[mTASK] monoclinic In2Ge2O7, Re(In), 1-in-6 replacement (remark: doubtful: the moment doesn't fit the electron count, so bands are partly filled on this k-mesh): total magnetic moment per cell = 3.112 Bohr magnetons, maximum site-projected spin moment = 2.713 Bohr magnetons
[DFT (PBEsol)] NiSe2, Br substituting for Se in a sheet, 5.56% Br: total magnetic moment per cell = 1 Bohr magnetons, maximum site-projected spin moment = 0.200 Bohr magnetons